Simulation summary

| Crystal | System | Method | HOMO energy [eV] | ε_LUMO (orbital may be diffuse) [eV] | Continuum solvation energy [kJ mol⁻¹] | Dipole moment about the center of mass [D] |
|---|---|---|---|---|---|---|
| aqueous species Ru(NH₃)₃(OH)(H₂O)₂²⁺ | octahedral, S = 1/2 | ωB97M-V/SMD//B3LYP-D4 with no outer waters | -9.223 | -0.484 | -899.3 | 9.01 |